Calculated properties

a free-standing (001) film of 6 cation layers cut from monoclinic (P21/c) HfO2, 2×1 cell, bare, doped with 1 Zr for Hf per 53 Å² cell, dopants in the middle layers by PBEsol on r²SCAN+rVV10 geometries (remark: not checked against measurements) -> solution energy (taking up monoclinic ZrO2 and giving off monoclinic HfO2) 0.000 eV per Zr, vacuum-level step change abs(ΔE_vac(doped) − ΔE_vac(undoped)) 0.01 eV